DFT results

Calculations on Al₂WB₂ (Imm2, #44) with MACE-MPA-0 (machine-learned potential) (remark: without LO-TO splitting) yield a highest Γ-point phonon frequency of 707 cm^-1.

With EAM (force field), we obtain for Al₂CuAg (P2/m, #10) ((001) plane strained biaxially by +2.4%) (remark: doubtful: it relaxed to a cell whose proportions differ from the given one's by over 8%; without LO-TO splitting) a highest Γ-point phonon frequency of 309 cm^-1.